First-principles data

formula & space group & method & position of the reflectivity dip [nm] & reflectance at the dip minimum [%] \\
\hline
Mg$_3$Ag$_4$Al & R-3m, no. 166 & r2SCAN meta-GGA & 700 & 53 \\